First-principles data

crystal, symmetry, system, method, result
monoclinic InGaO₃, -, +0.8% biaxial strain parallel to (001), DFT (PBEsol), elastic strain energy 1.175 meV atom⁻¹; direction-averaged in-plane stress σip (positive for tension) 2.175 GPa
TaW₂, Fmmm, -1.2% axial strain in the [001] direction, EAM (force field), elastic strain energy 2.414 meV atom⁻¹; stress along the uniaxial loading direction (positive for tension) -3.901 GPa